Computed values

At the r²SCAN+D3(BJ) level, neutral W$_{Mo}$ in ordered ZrW$_{0.5}$Mo$_{0.5}$C$_{2}$ in P2/m, No. 10 (32-atom cell, from the pure elements) shows a ΔE$_{f}$ of 0.03 eV.

According to MACE-MPA-0 (machine-learned potential), neutral Va$_{Ni}$ in Ta$_{2}$Rh$_{5}$Ni in Pbam, No. 55 (32-atom cell, from the pure elements) has a ΔE$_{f}$ of 2.41 eV.

According to MS-B86bl, neutral Va$_{Sc}$ (6-fold site) in ordered Mg$_{0.5}$Zn$_{0.5}$Sc$_{2}$O$_{4}$ in R3m, No. 160 (28-atom cell, from the pure elements) (remark: doubtful: it includes the strain energy of another functional's geometry) has a ΔE$_{f}$ of 12.29 eV.

At the r²SCAN level, neutral O$_{i}$ in VW$_{2}$CN$_{2}$ in P3m1, No. 156 (24-atom cell, from the pure elements) shows a ΔE$_{f}$ of 4.53 eV.

At the HSE06 level, a neutral Hf-on-In antisite in HfPd2In in P4/mmm (32-atom cell, from the pure elements) (remark: doubtful: it includes the strain energy of another functional's geometry) shows a ΔE$_{f}$ of 0.27 eV.

At the PET-OMat-S (machine-learned potential) level, neutral C$_{i}$ in Pt$_{3}$Se$_{4}$ in R$\bar{3}$m, No. 166 (28-atom cell, Se-rich) (remark: doubtful: it includes the strain energy of another functional's geometry) shows a ΔE$_{f}$ of 4.06 eV.

According to LDA, neutral S$_{Te}$ (site 1 of 2) in TeS in P2$_{1}$2$_{1}$2$_{1}$, No. 19 (32-atom cell, S-rich) (remark: doubtful: it includes the strain energy of another functional's geometry) has a ΔE$_{f}$ of 0.12 eV.

According to LDA, neutral Va$_{Se}$ (3-fold site) in Co$_{5}$Se$_{8}$ in I$\bar{4}$m2, No. 119 (26-atom cell, Co-rich) (remark: doubtful: it includes the strain energy of another functional's geometry) has a ΔE$_{f}$ of 1.67 eV.

According to BEEF-vdW, neutral Cu$_{Rh}$ (next to 4 Al and 4 Cu) in Rh$_{4}$CuAl$_{3}$ in Pmmm, No. 47 (32-atom cell, from the pure elements) (remark: doubtful: it includes the strain energy of another functional's geometry) has a ΔE$_{f}$ of 0.66 eV.

At the PBEsol level, neutral Va$_{La}$ (site 3 of 3) in La$_{7}$Bi$_{3}$N$_{2}$ in I4/mmm, No. 139 (24-atom cell, from the pure elements) shows a ΔE$_{f}$ of 1.63 eV.

At the r²SCAN level, a neutral Y-on-Pd antisite (13-fold site) in CaYPd8B2 in P-31m (36-atom cell, from the pure elements) shows a ΔE$_{f}$ of 0.98 eV.

At the r²SCAN level, neutral Va$_{Ir}$ (8-fold site) in Sc$_{4}$Ir$_{3}$Ag in P4/mmm, No. 123 (32-atom cell, from the pure elements) shows a ΔE$_{f}$ of 2.50 eV.

According to PET-OMat-S (machine-learned potential), a neutral Zn-on-Al antisite in Fe2ZnAl in P4/mmm (32-atom cell, from the pure elements) has a ΔE$_{f}$ of 0.56 eV.

At the PBEsol level, neutral Va$_{Ta}$ (site 1 of 2) in ordered Ta$_{0.375}$Nb$_{0.625}$P in P1, No. 1 (32-atom cell, from the pure elements) shows a ΔE$_{f}$ of 4.73 eV.

According to r²SCAN, neutral Va$_{P}$ (4-fold site) in Y$_{2}$Ni$_{4}$CuP$_{3}$ in P$\bar{4}$m2, No. 115 (40-atom cell, from the pure elements) has a ΔE$_{f}$ of 3.77 eV.

According to PET-OMat-S (machine-learned potential), neutral Y$_{i}$ in Y$_{3}$Sc$_{3}$In$_{2}$N$_{8}$ in Pm, No. 6 (32-atom cell, from the pure elements) has a ΔE$_{f}$ of 7.87 eV.

At the r²SCAN+SOC level, neutral Va$_{Bi}$ in ScZrBi in I4/mmm, No. 139 (30-atom cell, from the pure elements) shows a ΔE$_{f}$ of 3.88 eV.

According to HSE06, neutral Hf$_{Al}$ (site 3 of 4) in ScHf$_{2}$Al$_{9}$ in P4/mmm, No. 123 (24-atom cell, from the pure elements) (remark: doubtful: it includes the strain energy of another functional's geometry) has a ΔE$_{f}$ of 0.73 eV.

According to r²SCAN+SOC, neutral Sn$_{Rh}$ (site 3 of 3) in La$_{2}$Rh$_{4}$CuSn$_{3}$ in P$\bar{4}$m2, No. 115 (30-atom cell, from the pure elements) (remark: doubtful: it includes the strain energy of another functional's geometry) has a ΔE$_{f}$ of 0.75 eV.

According to optB88-vdW, neutral Pd$_{Te}$ (5-fold site) in LaPd$_{6}$Te$_{2}$ in Cm, No. 8 (36-atom cell, from the pure elements) (remark: doubtful: it includes the strain energy of another functional's geometry) has a ΔE$_{f}$ of 1.84 eV.

At the HSE06 level, neutral Ga$_{Hf}$ in HfZnGa$_{6}$ in P4/mmm, No. 123 (32-atom cell, from the pure elements) (remark: doubtful: it includes the strain energy of another functional's geometry) shows a ΔE$_{f}$ of 2.32 eV.

According to TM, neutral Va$_{Te}$ (site 3 of 5) in Cd$_{2}$Hg$_{4}$STe$_{5}$ in P3m1, No. 156 (36-atom cell, from the pure elements) (remark: doubtful: it includes the strain energy of another functional's geometry) has a ΔE$_{f}$ of 2.42 eV.

According to PBEsol, neutral Va$_{Ge}$ in Pd$_{3}$Ni$_{3}$GeSi$_{5}$ in P4mm, No. 99 (48-atom cell, from the pure elements) has a ΔE$_{f}$ of 1.05 eV.

According to r²SCAN, neutral Lu$_{i}$ in Lu$_{4}$Rh$_{7}$Ge$_{6}$ in Im$\bar{3}$m, No. 229 (34-atom cell, from the pure elements) (remark: doubtful) has a ΔE$_{f}$ of 4.09 eV.